{"compound": "monoclinic HfO2", "space_group": "P21/c", "system": "Os on Hf's site, charge +3, spin 1/2, about C1 symmetry", "method": "PBEsol on HSE06 geometries", "net spin on all the Hf atoms [electrons]": 0.02, "net spin on all the O atoms [electrons]": 0.42, "net spin on all the Os atoms [electrons]": 0.56}
{"compound": "otherwise clean Si(001)-(2×1) with all first-layer atoms being Ge", "system": "reaction In(CH3)2* → InCH3* + CH3* (decomposition of an adsorbed fragment; the group's CH3 moves to a surface Ge atom that is three or more bonds from its site, and its In atom bonds to a surface Ge atom that is two bonds from its site) at the two atoms of one dimer (Ge-In(CH3)2 and Ge-CH3), lateral cell area of 2.36 nm²", "method": "r²SCAN+rVV10", "remark": "not checked against measurements", "reaction energy (to the product, at the best site found) [eV]": -1.19}
{"compound": "reaction of the F⁻ anion with Si(OH)₂F–OSi(OH)₃ (model compound for SiO₂) that cleaves the Si–O linkage in water", "system": "1 M etchant, 2 more waters treated explicitly, associative channel", "method": "ωB97M-V/SMD//B3LYP-D4", "remark": "this method missed its lab check", "Gibbs energy barrier at 25 °C (largest rise from the reactants or any minimum reached first) [kJ/mol]": 63.0, "log10 of the Eyring rate per bond in s⁻¹ (25 °C, 1 mol/L of etchant)": 1.8, "log10 of the second-order Eyring rate constant per bond in L mol⁻¹ s⁻¹ (25 °C, dilute limit)": 6.5}
{"compound": "monoclinic ZrO₂", "system": "complex formed by niobium at the zirconium position and an interstitial hydrogen atom, q = 0", "method": "r2SCAN", "remark": "such values missed their lab check", "initial-state O 1s binding-energy shift from the perfect crystal (one atom 1.9 Å from the defect's centre, the lower in value of 2 sorts there) [eV]": 0.08, "initial-state O 1s binding-energy shift from the perfect crystal (one atom 1.9 Å from the defect's centre, the higher in value of 2 sorts there) [eV]": 0.24, "initial-state O 1s binding-energy shift from the perfect crystal (one atom 2.0 Å from the defect's centre) [eV]": 0.46, "initial-state O 1s binding-energy shift from the perfect crystal (one atom 2.1 Å from the defect's centre) [eV]": 0.04, "initial-state O 1s binding-energy shift from the perfect crystal (one atom 2.8 Å from the defect's centre) [eV]": 0.09, "initial-state O 1s binding-energy shift from the perfect crystal (one atom 2.9 Å from the defect's centre) [eV]": -0.01}
{"compound": "Ge(111), with one H on each top Ge atom", "system": "etch step (*Ge)3Ge(CH3) + HF(g) → (*Ge)2GeF(CH3) + *GeH (HF breaking the Ge-Ge back bond), 1.25 nm² cell", "method": "ωB97M-V//r²SCAN+rVV10", "remark": "not checked against measurements", "adsorption energy before reaction (negative if bound) [eV]": -0.13, "reaction energy (from the separated reactants to the product) [eV]": 0.56}
{"compound": "a shorted capacitor of wurtzite Al0.67Sc0.33N (0001) between Mo(110) electrodes", "system": "8 cation planes thick, ordered alloy with zigzag chains of the rarer cation, bcc Mo strained to fit the film, single domain, with Si in place of all the outermost cations at its top interface", "method": "LDA on r²SCAN+rVV10 geometries", "remark": "not checked against measurements; an interface reacted", "difference between the polarities in the two interfaces' mean electron barrier (polarized up minus down) [eV]": 0.45, "energy difference between the polarities (polarized up minus down) [J/m²]": -0.36}
{"compound": "ferroelectric LiTaO₃", "system": "cerium at the lithium position", "method": "DD-RSH-CAM", "remark": "less sure for a partly filled d or f shell; not checked against measurements", "transition level above valence band (+3/+2) [eV]": 3.74, "transition level below conduction band (+3/+2) [eV]": 2.80, "transition level above valence band (+2/+1) [eV]": 5.85, "transition level below conduction band (+2/+1) [eV]": 0.69}
{"compound": "NH₂/NH-terminated β-Si₃N₄(0001) (6.0 and 6.0 nm⁻², respectively)", "system": "reaction N-H* + Si2H6 → N-SiH2(SiH3)* + H2 (first ligand exchange), lateral cell size 1.50 nm²", "method": "RPBE//r²SCAN+rVV10", "remark": "r2SCAN+rVV10 missed its lab check on barriers", "activation barrier (from the adsorbed state) [eV]": 1.37, "transition-state energy (relative to the separated reactants) [eV]": 1.81, "reverse barrier (from the adsorbed products) [eV]": 1.92, "overall barrier (largest rise from any state to a later one, desorption included) [eV]": 1.81}
{"compound": "tetragonal perovskite PbTiO₃", "system": "vanadium at the titanium position", "method": "DD-RSH-CAM", "distance from the V atom to its nearest neighbour, O (charge +1) [Å]": 1.59, "displacement of the V atom from the lattice site (charge +1) [Å]": 0.05, "distance from the V atom to its nearest neighbour, O (charge 0) [Å]": 1.62, "displacement of the V atom from the lattice site (charge 0) [Å]": 0.01, "distance from the V atom to its nearest neighbour, O (charge -1) [Å]": 1.83, "displacement of the V atom from the lattice site (charge -1) [Å]": 0.01}
{"compound": "the aqueous cleavage of the Si-H bond of Si-H on the dimer of a nine-atom cage cut from Si(100) and capped with H (a cluster model of silicon) by HF with H3O⁺", "system": "3 further explicit waters, etchant at 1 mol/L, its parts already together, direct path with no adduct", "method": "ωB97M-V/SMD//B3LYP-D4", "remark": "this method missed its lab check; a structure keeps a stray imaginary mode", "electronic energy of the product complex relative to the separated reactants [kJ/mol]": -65.9}
{"compound": "the reaction N2H4* → NH2NH* + H* on Mo(110) precovered with 2.7 N(CH3)2 per nm²", "system": "1.12 nm² cell", "method": "harmonic transition-state theory on RPBE//rev-vdW-DF2", "log10 of the forward rate constant in s⁻¹ (200 °C)": 8.3, "log10 of the forward rate constant in s⁻¹ (300 °C)": 9.1, "log10 of the forward rate constant in s⁻¹ (400 °C)": 9.6, "log10 of the backward rate constant in s⁻¹ (300 °C, per site at unit coverages)": -3.2}
{"compound": "In-Zn-O in the amorphous phase (In:Zn at. ratio 2:1)", "system": "In atom (bonded to 6 O; to 5 O without the defect; 3.88 Å from the defect) at an O vacancy holding two H (charge 0; as two H on metals; the missing O was bonded to 3 In and 1 Zn; nearest metals In at 2.0 Å, In at 2.1 Å, In at 2.4 Å, Zn at 2.7 Å and In at 3.3 Å)", "method": "LAK on r²SCAN geometries", "remark": "such values missed their lab check, which had only other elements; a learned potential made the glass", "quadrupole coupling C_Q of ¹¹⁵In [MHz]": -158}
{"compound": "clean bixbyite Y₂O₃(111)", "system": "reaction YCl3(py)* + 3 H* (on O) → Y vacancy holding 3 H + YCl3(py)(g) (py = pyridine) at a top Y atom (originally bonded to 5 O), A = 1.94 nm² per surface cell", "method": "HSE06-D3(BJ)//r²SCAN+rVV10", "remark": "not checked against measurements; a state may be metastable", "desorption energy of the etch product [eV]": 6.71}
{"compound": "reaction Hf(MeCp)N* → HfN* + (MeCp)* on Hf/N-terminated HfN(100)", "method": "harmonic transition-state theory on rev-vdW-DF2", "remark": "this method missed its lab check on barriers; DFT didn't follow the whole path", "log10 of the forward rate constant in s⁻¹ (200 °C)": 1.8, "log10 of the forward rate constant in s⁻¹ (300 °C)": 3.7, "log10 of the forward rate constant in s⁻¹ (400 °C)": 5.0, "log10 of the backward rate constant in s⁻¹ (300 °C, per site at unit coverages)": 8.2}
{"compound": "α-AlF₃(011̄2) carrying one AlF₃ adspecies", "system": "ligand transfer F* + AlCl(CH3)2 → Cl* + AlF(CH3)2, which hands Cl to the added Al atom (originally bonded to 5 F; already with 1 Cl in place of as many F), A = 1.92 nm² per surface cell", "method": "RPBE//r²SCAN+rVV10", "remark": "not checked against measurements", "adsorption energy before reaction (negative if bound) [eV]": -0.97, "reaction energy (from the separated reactants to the separated products) [eV]": 0.36, "reaction energy (from the separated reactants to the adsorbed products, before desorption) [eV]": -1.13, "desorption energy of the gaseous product [eV]": 1.49}
{"compound": "Ir_4 cluster on hydroxylated α-Al₂O₃(0001) with 15.3 bridging OH groups per nm²", "system": "lowest-energy geometry found, no chemical reaction with the support", "method": "PBEsol", "remark": "the same calculation in r2SCAN+rVV10 missed its lab check; the intact adatom is only metastable", "binding energy per atom against isolated adatoms (positive if bound) [eV]": 3.00, "energy to detach one atom as an isolated adatom [eV]": 4.67}
{"compound": "(101̄4) facet of NiCl₂", "system": "reaction Ni(CH3COO)* + Cl* + CH3COOH(g) → Ni(CH3COO)2* + HCl(g) at a top Ni atom (originally bonded to 5 Cl), A = 1.44 nm² per surface cell", "method": "r²SCAN+rVV10", "remark": "not checked against measurements", "reaction energy of the ligand's uptake [eV]": 0.19}
{"compound": "gas-phase dissociation TaO(OH)(OtBu)2⁻ (in loosely held pieces) → TaO(OH)(OtBu) + OtBu⁻", "method": "ωB97M-V//ωB97X-D3(BJ)", "remark": "not checked against measurements; the ion is at best metastable", "dissociation energy at 0 K [eV]": 3.34}
{"compound": "pristine iridium (111) substrate", "system": "Cl atom (in Cl3Ti; bonded to Ti, and to Ir of the surface; one of 2 alike) of the adsorbed product of the step TiCl4 → TiCl3* + Cl*, surface coverage 0.98 nm⁻²", "method": "RPBE ΔSCF on r²SCAN+rVV10 geometries", "remark": "not checked against measurements; the product may have lower forms", "core-level Cl 2p3/2 binding-energy shift (relative to Cl bonded to Ti in gaseous TiCl4, after adding the adsorbate-free surface's work function) [eV]": -1.94}
{"compound": "diffusion of the Si self-interstitial along the coincidence interface of tetragonal MoSi2(110) with Ru(0001)", "system": "matched at 7:19 surface cells, rotated by 4.2°, Ru strained by 1.6% and 1.3%", "method": "RPBE", "remark": "the same calculation in r2SCAN missed its lab check; an idealized interface; metastable, as the host can rebuild around the defect; the defect probably lies lower away from the interface", "segregation energy from the same defect in bulk MoSi2 (negative if bound) [eV]": -2.74}
{"compound": "zinc-blende SiC", "system": "manganese at the silicon position, 3C polytype, charge -2, spin 5/2, about Td symmetry, nucleus: Mn with 4 C at 2.06 Å, part of the defect and with the most spin", "method": "PBEsol on HSE06 geometries", "remark": "transition-metal guests' couplings missed their lab check; the orbital term is left out, and may be large", "isotropic ⁵⁵Mn hyperfine coupling a [MHz]": -48.5, "axial ⁵⁵Mn hyperfine coupling b (A∥ = a + 2b) [MHz]": 0.00}
{"compound": "AlN(0001) with NH₂ on three in four of the top Al atoms and NH₃ on the rest", "system": "one impact of a neutral 25 eV Ar atom, θ = 0°, aim point 0.1 Å from the topmost Al atom, impact parameters 0.75 Å to H at 0.6 Å above the top and 0.90 Å to H at 0.5 Å above the top, T = 0 K, depth positive below the host's topmost atom and negative above", "method": "r²SCAN molecular dynamics", "remark": "one trajectory, not a mean", "depth of the projectile (at 96.9 fs) [Å]": -0.24, "depth of the projectile (at 127.6 fs) [Å]": -0.69, "depth of the projectile (at 150.6 fs) [Å]": -1.31, "depth of the projectile (at 187.1 fs) [Å]": -2.54, "depth of the projectile (at 203.1 fs) [Å]": -3.15}
{"compound": "gaseous Ti(OtBu)4", "system": "name: tetrakis(tert-butoxo)titanium", "method": "binary-encounter-Bethe (BEB) theory on Hartree-Fock orbitals with an ωB97M-V threshold", "remark": "not checked against measurements", "total electron-impact ionization cross section at 10 eV [Å²]": 0.108, "total electron-impact ionization cross section at 12 eV [Å²]": 0.492, "total electron-impact ionization cross section at 15 eV [Å²]": 3.40, "total electron-impact ionization cross section at 20 eV [Å²]": 13.7, "total electron-impact ionization cross section at 30 eV [Å²]": 30.3, "total electron-impact ionization cross section at 50 eV [Å²]": 45.2}
{"compound": "pristine RuAl(110)", "system": "ordered monolayer of the carboxylic acid C12H24O3 (R-COOH → RCOO* + ½ H2, R = 11-hydroxyundecyl), molecular coverage 5.32 nm⁻², 2 per periodic cell", "method": "rev-vdW-DF2", "remark": "not checked against measurements; r2SCAN+rVV10's magnetism here may be an artefact", "reaction energy per molecule (from the uncoated surface and the gas, negative if favourable) [eV]": -2.46, "reaction energy per area (from the uncoated surface and the gas, negative if favourable) [eV/nm²]": -13.1, "work function of the uncoated surface [eV]": 4.94}
{"compound": "F-transfer step from adsorbed Al(CH₃)F to the Rh(100) surface, Al(CH₃)F* → Al(CH₃)* + F*", "method": "harmonic transition-state theory on rev-vdW-DF2", "remark": "this method missed its lab check on barriers", "log10 of the forward rate constant in s⁻¹ (200 °C)": 1.6, "log10 of the forward rate constant in s⁻¹ (300 °C)": 3.7, "log10 of the forward rate constant in s⁻¹ (400 °C)": 5.1, "log10 of the backward rate constant in s⁻¹ (300 °C, per site at unit coverages)": 10.6}
{"compound": "MgZn7Se8", "space_group": "F-43m", "system": "Sn on Se's site, an ordered alloy, on the 16e site with 4 Zn neighbours at a mean 2.47 Å", "method": "r2SCAN", "remark": "this charge state isn't settled", "Bader charge of the Sn atom (defect charge +2) [e]": 0.31, "Bader charge of the Sn atom (defect charge +1) [e]": 0.02}
{"compound": "bare Si(001)-2×1", "system": "reaction GeH3C4H9(g) → GeH2C4H9* + H* (dissociative adsorption) at neighbouring atoms of two dimers in one row (bare Si and bare Si), lateral cell size 2.36 nm²", "method": "RPBE//r²SCAN+rVV10", "remark": "not checked against measurements; a state with two lone dangling bonds may have a lower, spin-polarized form", "reaction energy (from the separated reactants to the product) [eV]": -1.31}
{"compound": "aqueous cleavage of the Ge-Ge bond of GeH2-Ge on an edge of a ten-atom cage cut from germanium and capped with H, as on a (100) face (a cluster model of germanium) by HF", "system": "3 extra explicit H2O, [etchant] = 1 M, direct route, no adduct", "method": "LC-ωPBE-D3(BJ)/SMD//B3LYP-D4", "remark": "this method missed its lab check; ωB97M-V's barriers for Ge and SiGe are far above those from measured etch rates", "Gibbs energy barrier at 25 °C (largest rise from the reactants or any minimum reached first) [kJ/mol]": 176.5, "log10 of the Eyring rate per bond in s⁻¹ (25 °C, 1 mol/L of etchant)": -18.1}
{"compound": "the reaction Si3H8* → SiH3SiH2SiH2* + H* on Ni/Si-terminated NiSi(111) precovered with 1.3 iPr-amd per nm²", "system": "1.54 nm² cell, iPr-amd: N,N'-diisopropylacetamidinate", "method": "rev-vdW-DF2", "remark": "this method missed its lab check on clean surfaces' barriers; an adsorbed state may be short-lived; only a state on top of the layer, and a chemisorbed one may have been missed; it may split as it lands; getting through the layer probably has a higher barrier", "activation barrier from the adsorbed reactant [eV]": 0.09}
{"compound": "aqueous reaction between Si(OH)(NH₂)₂(N(SiH₃)₂) and H₂O₂ yielding Si(OH)(NH₂)₂(OOH) plus SiH₃(NHSiH₃)", "system": "un-ionized molecules at 1 M in pure water, without explicit solvation", "method": "ωB97M-V/C-PCM//B3LYP-D4", "remark": "checked against only a few measurements", "Gibbs energy of reaction at 25 °C [kJ/mol]": -23.2}
{"compound": "rock-salt PbSe", "system": "interstitial arsenic atom", "method": "r²SCAN+rVV10", "distance from the As atom to its nearest neighbour, Se (charge +3) [Å]": 2.54, "distance from the As atom to its nearest neighbour, Se (charge +1) [Å]": 2.56, "distance from the As atom to its nearest neighbour, Se (charge -1) [Å]": 2.32}
{"compound": "alpha-quartz SiO2", "space_group": "P3221", "system": "Ga on Si's site next to Sn on Si's site, charge 0, spin 1/2, about C1 symmetry, nucleus: Si with 4 O at 1.59 to 1.62 Å, 3.34 Å from the atom with the most spin", "method": "HSE06", "net spin on the atom (in its Voronoi cell) [electrons]": -0.001}